| formula | system | method | remark | smallest distance between an tungsten atom and any nickel atom [Å] | smallest distance between an tungsten atom and any aluminum atom [Å] | Bader charge of the W solute [e] | normal expansion relative to the clean grain boundary [Å] |
|---|---|---|---|---|---|---|---|
| W_Ni at the Σ5(210)[001] STGB in NiAl (CsCl structure) | with 2.73 solute atoms per square nanometre | DFT-r2SCAN | the solute changed the boundary's structure | 2.41 | 2.54 | -2.10 | 0.10 |